DFT results

Within r²SCAN+rVV10, a (10-1)-oriented In1 P1 S2 Se2 surface in C2 (outermost layer half a layer of Se, subsurface S) is found to have a surface energy of 0.4 J/m2.

The (001) surface of KSb2Se4 in P-1 (ending in Sb over Se, from the bulk band edges) was studied in r²SCAN+rVV10, where its ionization potential equals 4.7 eV.

A Nb-for-Zr substitution (Nb<sub>Zr</sub>) in O15 Pb5 Ti4 Zr1 in Cmm2 was studied in DD-RSH-CAM (remark: further charges may be stable), where its transition level above valence band (+1/0) equals 3.24 eV and its transition level below conduction band (+1/0) equals 0.68 eV.

A C-for-O substitution (C<sub>O</sub>) in Er1 Na1 O2 in C2/c (site 8f at 0.21 0.44 0.21, in the growth that favours it most) was studied in r²SCAN with HSE06 band edges, where its formation energy with Fermi level at valence band top (charge +4) equals -4.48 eV, its formation energy with Fermi level at valence band top (charge +3) equals -2.47 eV, its formation energy with Fermi level at valence band top (charge +1) equals 2.01 eV, its formation energy with Fermi level at valence band top (charge 0) equals 4.10 eV, its formation energy with Fermi level at valence band top (charge -1) equals 7.61 eV and its formation energy with Fermi level at valence band top (charge -2) equals 11.95 eV.

A Ni interstitial defect (Ni<sub>i</sub>) in O2 Zr1 in P4<sub>2</sub>/nmc was studied in hybrid DFT (HSE06) (remark: further charges may be stable), where its zero phonon line (hole capture at charge +1) equals 3.55 eV, its relaxation energy (hole capture at charge +1) equals 1.41 eV, its mean phonon energy (hole capture at charge +1) equals 54 meV, its lower bound on the Huang Rhys factor (hole capture at charge +1) equals 26.2, its classical barrier to nonradiative capture (hole capture at charge +1) equals 0.81 eV and its emission peak if radiative (hole capture at charge +1) equals 2.13 eV.

Within r²SCAN with HSE06 band edges, a Mg-for-Ho substitution (Mg<sub>Ho</sub>) in B3 Ho1 Li6 O9 in P2<sub>1</sub>/c (in the growth that favours it most) (remark: further charges may be stable) is found to have a formation energy with Fermi level at valence band top (charge 0) of 1.56 eV and a formation energy with Fermi level at valence band top (charge -1) of 3.41 eV.

A (010)-oriented surface of monoclinic BaCaGeS₄ in #11 (a half layer of S termination above BaCaGeS₂ and 2 S, from the bulk band edges) was studied in hybrid DFT (HSE06), where its electron affinity equals 3.0 eV.

Interstitial Se in TlDySe2 in R-3m (in the growth that favours it most) was studied in r²SCAN+rVV10 with HSE06 band edges (remark: further charges may be stable), where its formation energy with Fermi level at valence band top (charge 0) equals 1.75 eV, its formation energy with Fermi level at valence band top (charge -1) equals 2.35 eV and its formation energy with Fermi level at valence band top (charge -2) equals 3.14 eV.

Interstitial Se (Se<sub>i</sub>) in monoclinic As<sub>2</sub>Se<sub>3</sub> (in the growth that favours it most) was studied in r²SCAN+rVV10 with HSE06 band edges, where its formation energy with Fermi level at valence band top (charge +3) equals 0.72 eV, its formation energy with Fermi level at valence band top (charge +2) equals 0.36 eV, its formation energy with Fermi level at valence band top (charge +1) equals 1.22 eV, its formation energy with Fermi level at valence band top (charge 0) equals 1.11 eV, its formation energy with Fermi level at valence band top (charge -1) equals 3.07 eV and its formation energy with Fermi level at valence band top (charge -2) equals 4.61 eV.

Within DFT (r2SCAN), a (110)-oriented Gd1 In1 Pt4 surface in F-43m (outermost layer 2 Pt, subsurface GdPt<sub>2</sub>In) is found to have a work function of 4.4 eV.

Within DFT (r2SCAN), a (0001)-oriented Hf3 N8 Zr5 surface in R-3m (outermost layer half a layer of Zr, subsurface 4 N) is found to have a mean surface energy of 2.88 J/m² and a mean tensile surface stress averaged over directions of 1.1 N/m.

a (110)-oriented Be1 Mg1 Te2 surface in I-42d (outermost layer Te, subsurface MgBe) was studied in r²SCAN+rVV10, where its outer atoms move out from slab middle (Te) equals 0.15 Å.

Within r²SCAN+rVV10, a (103)-oriented Bi1 S3 Sb1 surface in Pnma (outermost layer S (out of BiSbS), subsurface Sb, BiS, S and S, from the bulk band edges) is found to have an ionization potential of 5.6 eV.

Within DFT (r2SCAN), a hole trapped by its own lattice distortion in alumotantite (AlTaO<sub>4</sub>) is found to have a trapping energy of 0.70 eV, a level above valence band of 2.06 eV, a distortion energy of 1.36 eV and a hopping barrier of 0.21 eV.

a (010)-oriented Al1 In1 N2 surface in Pna2<sub>1</sub> (outermost layer N, subsurface InAl) was studied in DFT (r2SCAN), where its surface energy equals 1.9 J/m2.

A vacancy on the Al sublattice (V<sub>Al</sub>) in Al4 Se7 Sn1 in Pc (site 2a at 0.5 0.07 0.0) was studied in hybrid DFT (HSE06), where its transition level above valence band (-1/-3) equals 1.74 eV and its transition level below conduction band (-1/-3) equals 1.47 eV.

a (10-10)-oriented Al12 La1 O19 surface in P6<sub>3</sub>mc (outermost layer La (out of LaAl<sub>6</sub>O<sub>2</sub>), subsurface O, half a layer of O, Al<sub>6</sub>O<sub>2</sub> (out of LaAl<sub>6</sub>O<sub>2</sub>) and 2 O) was studied in DFT (r2SCAN), where its surface energy equals 1.1 J/m2.

a (100)-oriented Al4 Ba2 Cu1 Ir1 surface in Amm2 (outermost layer half a layer of BaCu, subsurface Al) was studied in DFT (r2SCAN), where its outer atoms move out from slab middle (Ba) equals 0.02 Å and its outer atoms move out from slab middle (Cu) equals -0.15 Å.

In experiments on In2O3 (Ia-3), the electron affinity is 4.5 eV. Within hybrid DFT (HSE06), a (10-11)-oriented corundum-type In<sub>2</sub>O<sub>3</sub> surface in R-3c (outermost layer O, subsurface In, from the bulk band edges) is found to have an electron affinity of 5.2 eV.

a (11-20)-oriented Al1 C1 Fe3 surface in R-3m (outermost layer 2 Fe, subsurface FeAlC and, on the other side, outermost layer FeAlC, subsurface 2 Fe) was studied in DFT (r2SCAN), where its mean surface energy equals 2.43 J/m² and its mean tensile surface stress averaged over directions equals 1.2 N/m.

The (100) surface of CuGaSiSe4 in I-4 (ending in half a plane of Se over CuGaSi) was studied in DFT (r2SCAN), where its surface energy equals 0.4 J/m2.

a (001)-oriented Ag1 Ga1 Te2 surface in P-4m2 (outermost layer half a layer of Ag, subsurface Te) was studied in r²SCAN+rVV10, where its surface energy equals 0.4 J/m2.

A random solid solution of LaTi<sub>0.5</sub>Sc<sub>0.5</sub>O<sub>3</sub> in Pnma was studied in r²SCAN+U, where its mixing energy equals 3.5 meV/atom, its interaction parameter equals 0.069 eV per shared site, its net spin moment equals 0.00 μB/atom, its density equals 5.98 g/cm³ and its volume above Vegard's law equals 0.0 %.

Pd1 Se2 in P-3m1 was studied in r²SCAN+rVV10, where its exfoliation energy equals 29.9 meV/Å², its exfoliation energy equals 121 meV/atom, its layer ionisation energy equals 5.70 eV and its layer electron affinity equals 4.90 eV.

a (001)-oriented Ru2 Sc3 Sn1 surface in P4/mmm (outermost layer Sn, subsurface Sc) was studied in DFT (r2SCAN), where its work function equals 4.4 eV.

Within r²SCAN+rVV10, Br5 Li2 Pd1 in Cmcm is found to have a layer spacing in the crystal of 6.40 Å and a shortest contact between layers of 3.08 Å.

Within hybrid DFT (HSE06), the B–C complex (B<sub>N</sub>–C<sub>N</sub>) in h-BN in P6<sub>3</sub>/mmc (remark: B_N–C_N(+3) may not be converged; B_N(+1) may not be converged) is found to have a binding energy (positive if they attract) (B_N(+1) + C_N(+1) + h⁺ → B_N–C_N(+3)) of 2.06 eV.

a (001)-oriented Ga1 N1 Ti3 surface in Cmcm (outermost layer TiGa, subsurface Ti) was studied in DFT (r2SCAN), where its work function equals 4.2 eV.

Within DFT (r2SCAN), a neutral vacancy on the S sublattice (v<sub>S</sub>) in sulvanite Cu<sub>3</sub>VS<sub>4</sub> (S-rich) is found to have a formation energy of 3.6 eV.

The Mg_Zn + Zn_Mg antisite pair in Mg1 O8 Zn7 in P3m1 (charge: 0) was studied in DFT (r2SCAN), where its energy to exchange two nearby atoms equals 0.01 eV.

Within DFT (r2SCAN), an excess electron self-trapped as a small polaron in Al1 Cu2 In1 S4 in I-42m (remark: no self-trapped carrier was found) is found to have a trapping energy of 0.00 eV.

Within DFT (r2SCAN), a (103)-oriented Ba1 Ge2 Rh1 Ru1 surface in I-4m2 (outermost layer Rh, subsurface Ge) is found to have a work function of 3.6 eV.